Calculated properties

TASK gives HfZr₂S₂Se₄ (P3m1, No. 156) (biaxially strained by -1.5% in the (0001) plane) a computed E_gap of 0.80 eV.
r2SCAN predicts that PbHfO₃ (lead hafnium oxide) (P2₁/m, No. 11) has a ΔEf of -2.82 eV/atom.